{"compound": "C6N4", "space_group": "P2_1/c", "system": "(010) in-plane biaxial strain of +1.6%", "method": "GLLB-SC", "remark": "doubtful", "hole mass (harmonic mean over directions) [m_e]": 2.700}
{"compound": "CdPb4S5", "space_group": "I4", "method": "LAK", "mean electron effective mass [m_e]": 0.29}
{"compound": "PdGeS2Se", "space_group": "C2/m", "system": "+1.5% biaxial strain in the (010) plane", "method": "DFT-HSE06", "calculated smallest direct gap [eV]": 2.378}
{"compound": "InS", "space_group": "Pnnm", "system": "[100] axis strained by +3%, remaining dimensions unchanged", "method": "WC", "calculated band gap [eV]": 1.73, "measured": "unstrained InS (orthorhombic, Pnnm): band gap 1.9 eV"}